| compound | symmetry | case | functional | remark | result |
|---|---|---|---|---|---|
| CsSnBr3 | P-1 | - | r²SCAN+rVV10 | - | mean atomic volume 37.5 Å3/atom |
| Sr4ZrRu3O12 | P21/c | transition: Curie | r²SCAN linear response | - | TC^MFA (linear response) 653 K; θCW (linear response) 653 K; magnon bandwidth from linear-response theory 293 meV; spin-wave stiffness D from linear response 462 meV Å² |
| tetragonal Li2MnSiO4 | I-4, tetragonal | - | r²SCAN+U | - | calculated electronic band gap 3.70 eV |
| cubic Ho2MgO4 | Fd-3m, cubic | - | r2SCAN meta-GGA | - | density 7.05 g/cm³; energy above the convex hull of competing phases 181 meV atom⁻¹ |
| rhombohedral Hf3Se | R3m, rhombohedral | - | r2SCAN meta-GGA | - | density 11.99 g/cm³; energy above the convex hull of competing phases 109 meV atom⁻¹; E_coh per atom 5.99 eV per atom; D(EF) 0.67 per eV per atom |
| tetragonal KNiFeF6 | P4mm, tetragonal | - | r²SCAN linear response, Monte Carlo | - | AFM transition temperature T_N from linear-response Jij 324 K |
| Na2ZnO2 | Pbcn | - | r2SCAN meta-GGA | - | density 3.69 g/cm³; energy above the convex hull of competing phases -2 meV atom⁻¹; E_coh per atom 3.40 eV per atom |
| orthorhombic Cs2MgHfTe4 | C222, orthorhombic | - | r²SCAN+rVV10 | - | magnetic moment per atom 0.00 μB/atom |
| tetragonal Mn4SiTe2 | I4/mmm, tetragonal | - | r²SCAN+rVV10 | - | E_form -0.36 eV per atom |
| tetragonal AcTaO4 | I41/a, tetragonal | - | r2SCAN meta-GGA | - | mean atomic volume 15.3 Å3/atom |
| orthorhombic Li2CuAsO4 | Pmn21, orthorhombic | - | r2SCAN meta-GGA | - | mean atomic volume 10.9 Å3/atom |
| trigonal Li4BiSe2I3 | P3m1, trigonal | - | r²SCAN+D4 | - | E_form -1.14 eV per atom |
| orthorhombic EuSi2O2N2 | Cmc21, orthorhombic | - | r2SCAN meta-GGA | the magnetic order is undecided | maximum on-site magnetic moment 6.81 Bohr magnetons; μ_0M_s 0.95 T; energy of the lowest non-ferromagnetic order relative to the ferromagnetic state 0.0 meV per magnetic atom |
| orthorhombic LiCrGeS4 | Imma, orthorhombic | - | r2SCAN meta-GGA | - | calculated electronic band gap 0.27 eV |
| monoclinic Sn2P2S6 | Pc, monoclinic | - | r²SCAN+rVV10 | - | magnetic moment per atom 0.00 μB/atom |
| cubic CoRh2Zn | Fm-3m, cubic | - | r2SCAN meta-GGA | - | maximum on-site magnetic moment 2.44 Bohr magnetons; μ_0M_s 0.85 T; Fermi-level spin polarization magnitude 81 % |